Simulation summary

formula & case & method & remark & atoms-in-molecules (AIM) charge on Al in the ground state [e] & Bader charge on Al in the core-hole state, including the charge of the hole [e] \\
\hline
amorphous Al$_{2}$O$_{3}$ with 7.2 F atoms/nm² & surface Al atom (bonded to F and 3 O, and to O of the adsorbate; 1.5 Å below the adsorbate-free surface's top heavy atom) beside intact adsorbed AlMe2(OiPr), adsorbate coverage of 0.90 per nm² & r²SCAN on r²SCAN+rVV10 geometries & one small patch, and a learned potential made the glass; the surface is metastable, as it has a lower form; a bond of the surface opens & 2.52 & 2.97 \\